Calculated properties

Q: What does r²SCAN give for AgInSn (space group C2/m) (-2% uniaxial strain along [001])?
A: The electronic density of states near the Fermi level (within about 0.2 eV) is 0.439 states/eV per atom.

Q: What does GGA-PBEsol give for Ni2CoCuIn2 (space group P3m1) (-3% biaxial strain in the (0001) plane)?
A: The electronic density of states near the Fermi level (within about 0.2 eV) is 0.650 states/eV per atom, the spin polarization around the Fermi energy is -7.90 %, the largest on-site spin moment is 0.541 μ_B, the strain energy Es is 26.80 meV atom⁻¹ and the average in-plane stress (σxx + σyy)/2 (tensile > 0) is -10.29 GPa.

Task: estimate the GGA-PBEsol result for ordered TiIn0.5Al0.5 (space group P4/mmm) (+1.6% biaxial strain in the (100) plane, other dimensions held).
Answer: electronic density of states near the Fermi level (within about 0.2 eV) 0.858 states/eV per atom, mean carrier speed at the Fermi energy 3.046 10⁵ m/s, strain energy Es 7.217 meV atom⁻¹ and average in-plane stress (σxx + σyy)/2 (tensile > 0) 4.016 GPa

Task: estimate the vdW-DF3-opt1 result for V2MoCrN4 (space group P-6m2).
Answer: electronic density of states near the Fermi level (within about 0.2 eV) 0.486 states/eV per atom

Task: estimate the PBEsol+D3 result for Cu6GaSb (space group Pmm2) (+6.75% shear strain between [001] and [100]).
Answer: electronic density of states near the Fermi level (within about 0.2 eV) 0.270 states/eV per atom

Task: estimate the HSE result for MgTiCuGa (space group Pmmm).
Answer: electronic density of states near the Fermi level (within about 0.2 eV) 0.315 states/eV per atom and mean carrier speed at the Fermi energy 6.968 10⁵ m/s

Task: estimate the HSE result for Pd3In (space group Pm-3m) (+2.4% biaxial strain in the (110) plane).
Answer: electronic density of states near the Fermi level (within about 0.2 eV) 0.416 states/eV per atom and mean carrier speed at the Fermi energy 6.432 10⁵ m/s

Q: What does PBEsol+D3 give for La2Li3AlGa4 (space group P-4m2)?
A: The electronic density of states near the Fermi level (within about 0.2 eV) is 0.625 states/eV per atom.